Calculated properties

hexagonal PrNiSb (P63/mmc, #194)
functional: r²SCAN, for the best-conducting or the mean polarisation
remark: above a zero of ε1 at 0.54 eV that is too damped to count
lowest plasmon excitation energy (polarization-averaged or polarized along the best-conducting direction): 14.12 eV

rhombohedral Ti2C (R-3m, #166), non-spin-polarized
functional: r²SCAN
average volume per atom: 13.2 A^3/atom

rhombohedral CrFeCo4Al2 (R-3m, #166)
functional: r²SCAN
crystallographic density Dx: 7.27 g/cc
energy relative to competing phases: 41 meV/atom
E_coh: 4.57 eV per atom
total density of states (TDOS) at EF: 0.39 per eV per atom

Sr2PtSi3 (P6/mmm)
functional: r²SCAN, for the best-conducting or the mean polarisation
remark: above a zero of ε1 at 0.52 eV that is too damped to count
lowest plasmon excitation energy (polarization-averaged or polarized along the best-conducting direction): 13.52 eV